formula	symmetry	case	theory	remark	result
trimolybdenum silicide	Pm-3n, #223	single additional Ti atom, on a Mo site, having kicked out the Mo atom	r2SCAN	-	Bader charge of Ti 1.25 e; magnetic moment of Ti 0 μB; relaxation volume 26.3 Å³; shortest Ti-Mo distance 2.46 Å; shortest Ti-Si distance 2.69 Å
GaAs(110), with one OH on each top Ga and one H on each top As	-	Ti atom (in Cl3Ti; bonded to 3 Cl, and to O of the surface) of the adsorbed product of the step O-H* + TiCl4 → O-TiCl3* + HCl, coverage 0.74 per nm²	r²SCAN on r²SCAN+rVV10 geometries	the surface is metastable, as it has a lower form; the product may have lower forms	Bader charge of Ti (ground state) 2.06 e